[vdW-DF-cx] Ca2SnO4 (space group Pbam, no. 55): calculated band gap = 2.62 eV [observed: band gap = 5.05 eV]